{"formula": "Ti2AgAu", "sg": "Pmm2", "case": "3 + 3 superlattice", "xc": "r²SCAN", "mean nearest-neighbour (NN) distance of gold for a coordination number of 12 [Å]": 2.880}
{"formula": "GaBiS", "sg": "C2/m", "xc": "rev-vdW-DF2", "ΔH_f [eV/atom]": -0.40}
{"formula": "CdZn2SeTe2", "sg": "C222", "xc": "DFT-LDA", "electronic DOS in a window of about ±0.4 eV centered on the Fermi energy [states/eV per atom]": 0.059}
{"formula": "TiGeO4", "sg": "#88", "xc": "WC", "remark": "doubtful", "CBM effective mass [m_0]": 2.91}
{"formula": "ordered Hf0.5Ti0.5Ir", "sg": "#51", "case": "4/4 superlattice", "xc": "GGA-PBEsol", "electronic DOS in a window of about ±0.4 eV centered on the Fermi energy [states/eV per atom]": 0.813}
{"formula": "Zr2PdAuGa2", "sg": "#164", "case": "2/2 superlattice", "xc": "PET-OMAD-S (machine-learned potential)", "isotropic shear modulus μ (Hill approximation) [GPa]": 49.13, "polycrystalline Young's modulus (Hill) [GPa]": 130.2, "Poisson's ratio (Voigt–Reuss–Hill average)": 0.325, "polycrystalline longitudinal elastic wave velocity v_l [km s⁻¹]": 4.345, "shear sound speed (polycrystalline) [km s⁻¹]": 2.214, "Debye temperature derived from elastic moduli [K]": 285.8}
{"formula": "Cd3Hg3S4Se2", "sg": "#1", "case": "1/1 superlattice", "xc": "GGA-PBEsol", "Debye temperature derived from elastic moduli [K]": 176.0}
{"formula": "Zr2Mn2Zn6CuHg", "sg": "#160", "case": "2/2 superlattice", "xc": "GGA-PBEsol", "volume per atom [Å³/atom]": 14.9}
{"formula": "HfAuGeSi", "sg": "#129", "xc": "GGA-PBEsol", "volume per atom [Å³/atom]": 16.9}
{"formula": "Zr2CuRh", "sg": "#65", "case": "2/2 superlattice", "xc": "GGA-PBEsol", "ΔH_f [eV/atom]": -0.46}
{"formula": "M-type LuTaO4", "sg": "C2/c", "xc": "GGA-PBEsol", "ΔH_f [eV/atom]": -3.29}
{"formula": "VMo2", "sg": "P-3m1", "xc": "SevenNet-0 (machine-learned potential)", "elastic constant C11 [GPa]": 282.3, "elastic constant C12 [GPa]": 247.4, "elastic constant C13 [GPa]": 209.1, "elastic constant C33 [GPa]": 305.0, "elastic constant C44 [GPa]": 26.20}
{"formula": "Ti2Ru3BiSb", "sg": "#160", "case": "2/2 superlattice", "xc": "r²SCAN", "orientationally averaged effective hole mass (harmonic average) [m_0]": 0.537}
{"formula": "BaCaCuZn4Ge3", "sg": "Pmm2", "case": "1 + 1 superlattice", "xc": "r2SCAN+SOC", "electronic DOS in a window of about ±0.4 eV centered on the Fermi energy [states/eV per atom]": 0.311}
{"formula": "W2IrRh", "sg": "#51", "case": "1/1 superlattice", "xc": "PET-OMat-S (machine-learned potential)", "isotropic shear modulus μ (Hill approximation) [GPa]": 150.6, "polycrystalline Young's modulus (Hill) [GPa]": 386.1, "Poisson's ratio (Voigt–Reuss–Hill average)": 0.282, "polycrystalline longitudinal elastic wave velocity v_l [km s⁻¹]": 5.210, "shear sound speed (polycrystalline) [km s⁻¹]": 2.870, "Debye temperature derived from elastic moduli [K]": 385.7}
{"formula": "CdInSbSe", "sg": "#160", "xc": "PET-OMat-S (machine-learned potential)", "volume per atom [Å³/atom]": 33.4}